Simulation summary

compound	space group	method	result
Rb₂LiBaBr₅	Cmc2₁	r2SCAN+rVV10	hole mass parallel to the c-axis 8.8 mₑ; a-axis hole mass mh,a 8.9 mₑ; b-axis hole effective mass 16 mₑ
Li₂ThSnS₄	P2/m	r2SCAN	mh at 10° to the (001) plane normal 0.38 mₑ; b-axis hole effective mass 0.97 mₑ; hole eff. mass (10° from a) 2.2 mₑ